First-principles data

Calculations on the Mg-Fe pair (Mg(Ga)–Fe(Ga)) in wurtzite GaN in P6_3mc, #186 (charge -1, spin 5/2, about Cs symmetry, nucleus: Ga with 4 N at 1.94 to 1.95 Å, 3.19 Å from the atom with the most spin, mean of 2 alike) with DD-PBE0 on HSE06 geometries (remark: the isotropic part lacks core polarization) yield an A_iso(⁶⁹Ga) of 7.21 MHz and a dipolar hyperfine coupling T(⁶⁹Ga) (A∥ = A_iso + 2T) of 0.95 MHz.